DFT results

β-TiFeH (Pmma); r²SCAN; elastic constant (C44): 78.7 GPa; elastic constant (C55): 110 GPa; elastic constant (C66): 77.2 GPa